amorphous InGaZnO4 of low density (5.24 g/cm³), O atom (neighbours Ga at 1.84 Å (which has 4 O), Zn at 1.90 Å (4 O), In at 2.09 Å (5 O); 3.32 Å from the defect) at an O vacancy holding one H (charge -1; as H on metal; the missing O was bonded to 1 In, 1 Ga and 1 Zn; nearest metals Zn at 1.5 Å, Ga at 1.9 Å, In at 2.2 Å, Zn at 2.7 Å and In at 3.1 Å)
functional: LAK on r²SCAN geometries
remark: such values missed their lab check; a learned potential made the glass; metals trap two of the electrons, and in HSE06 such forms are almost never as stable as charge +1
oxygen-17 quadrupolar coupling C_Q: 4.41 MHz
asymmetry η_Q of the quadrupole coupling tensor: 0.16